Task: estimate the r²SCAN+rVV10 result for Cl6 Ge1 Li2 Pb1 (R3).
Answer: electron mass (in the ab plane) 1.4 m_e and electron mass (along c) 1.3 m_e

Task: estimate the r²SCAN+rVV10 result for Al1 Ga2 In1 Se6 (C2/c).
Answer: electron mass (at 6° from the normal to the bc plane) 0.11 m_e, electron mass (along b) 0.14 m_e and electron mass (at 6° from c) 0.15 m_e